{"compound": "Ag2ZnIn2Se4S", "space_group": "Cm", "method": "r2SCAN meta-GGA", "hole mass (harmonic mean over directions) [m_e]": 0.237, "shear modulus (Hill average) [GPa]": 16.57, "Young's modulus (Hill average) [GPa]": 45.12, "Poisson's ratio (Hill average)": 0.361, "longitudinal speed of sound in a polycrystal [km/s]": 3.744}
{"compound": "monoclinic YTl2BiSe3S", "space_group": "No. 6", "method": "DFT (PBEsol)", "hole mass (harmonic mean over directions) [m_e]": 0.361, "shear modulus (Hill average) [GPa]": 24.04, "Young's modulus (Hill average) [GPa]": 61.18, "highest zone-centre vibration of the computed cell [cm⁻¹]": 219.3, "energy of mixing from YTl2BiS4 and YTl2BiSe4 in the P2/m structure [meV/atom]": -1.124, "Poisson's ratio (Hill average)": 0.272}
{"compound": "cubic CaSrSi", "space_group": "No. 216", "method": "r2SCAN meta-GGA", "hole mass (harmonic mean over directions) [m_e]": 0.640}
{"compound": "In2Ga3P3Te2Se", "space_group": "Pmm2", "method": "r2SCAN meta-GGA", "hole mass (harmonic mean over directions) [m_e]": 0.511, "highest zone-centre vibration of the computed cell [cm⁻¹]": 365.1, "energy of mixing from In2Ga3P3Se3 and In2Ga3P3Te3 in the Pmm2 structure [meV/atom]": 8.010}
{"compound": "tetragonal Mg2CdZnO4", "space_group": "No. 115", "method": "r2SCAN meta-GGA", "hole mass (harmonic mean over directions) [m_e]": 0.861}
{"compound": "monoclinic ZnTeO4", "space_group": "No. 13", "method": "LDA+U", "remark": "doubtful", "hole mass (harmonic mean over directions) [m_e]": 3.223}
{"compound": "cubic Li3PSe4", "space_group": "No. 215", "method": "SCAN+rVV10", "hole mass (harmonic mean over directions) [m_e]": 1.674}
{"compound": "monoclinic WGaS4", "space_group": "No. 12", "method": "HSE06 hybrid DFT", "hole mass (harmonic mean over directions) [m_e]": 0.345}
{"compound": "tetragonal BaAu2Te2", "space_group": "No. 139", "method": "r2SCAN meta-GGA", "hole mass (harmonic mean over directions) [m_e]": 0.523}
{"compound": "monoclinic Cu2AlGaSe2Te2", "space_group": "No. 5", "method": "SCAN+rVV10", "hole mass (harmonic mean over directions) [m_e]": 0.227, "energy of mixing from CuAlSeTe and CuGaSeTe in the I212121 structure [meV/atom]": 0.696}
{"compound": "tetragonal PoGa2S4", "space_group": "No. 87", "method": "r²SCAN+D3(BJ)", "hole mass (harmonic mean over directions) [m_e]": 0.832}
{"compound": "rhombohedral TeSeO6", "space_group": "No. 155", "system": "(2,2) superlattice", "method": "DFT-LDA", "remark": "doubtful", "hole mass (harmonic mean over directions) [m_e]": 2.568}